DFT results

optB88-vdW gives Hf4N4AtBr3 (space group Fmm2) a CBM effective mass of 0.48 m_0.
rVV10 predicts that SiBr4 (space group I-42m) has a minimum optical phonon frequency ω_min at the Γ point (imaginary modes negative) of 42.97 cm^-1.